First-principles data

formula & space group & system & theory & remark & longitudinal force constant ΦL(F–Al) for the 2 Al atoms nearest to F [eV/Å²] & F–Al stretching force constant for the 3rd to 4th nearest Al atoms [eV/Å²] & k_stretch(F–P) for the nearest P [eV/Å²] & radial force constant kr between F and each of the 2nd to 5th closest neighbouring P atoms [eV/Å²] & F–P stretching force constant for the 6th nearest P atom [eV/Å²] \\
\hline
zinc-blende AlP & F-43m & interstitial F, charge -1 & r2SCAN & rough, as an atom is too loosely held to be harmonic & 0.3 & -1.6 & 3.5 & 2.6 & 1.7 \\